DFT results

| formula | case | functional | remark | result |
|---|---|---|---|---|
| diamond(111) with one C–H bond at each surface C atom | band of the bend of CH bonded to three C (mixed with the umbrella of CH3 bonded to Si; 7 modes per cell) at the reacting site after the step C-H* + SiMe3(NMe2) → C-SiMe3* + HNMe2, lateral cell size 0.9 nm² | GGA-PBEsol | the product may have lower forms | ω_harm (intensity-weighted mean) 1213 1/cm |
| ligand redistribution IrF₆(g) + SiH(CH₃)₃(g) → IrHF₅(g) + SiF(CH₃)₃(g) | - | ωB97X-D3(BJ) | - | d(Ir–H) of the new bond in the first product 1.59 Å; MBO of the newly formed Ir–H bond in product 1 0.88; Hirshfeld charge of Ir in the first product 0.77 e; Si–F internuclear separation for the new bond in the second-listed product 1.62 Å; MBO of the newly formed Si–F bond in product 2 1.07; charge on the silicon centre in the second product by Hirshfeld partitioning 0.45 e |
| Cl on O's site in amorphous In-Ga-Zn oxide (In:Ga:Zn = 1:3:2) | at an O site originally bonded to Ga at 1.85 Å, In at 2.06 Å, In at 2.12 Å, Zn at 2.47 Å | HSE06 (relaxed in HSE06) | a learned potential made the glass; not checked against measurements; one site in one model; includes a lasting rearrangement of the glass | (+1/−1) defect level below the bottom of the conduction band 0.13 eV |
| gas-phase dissociative ionization e⁻ + SiF2(NHMe) → SiF(NHMe)⁺ + F + 2 e⁻ | - | CCSD(T)//ωB97X-D3(BJ) | not checked against measurements | reaction threshold energy from thermochemistry at 0 K 13.55 eV |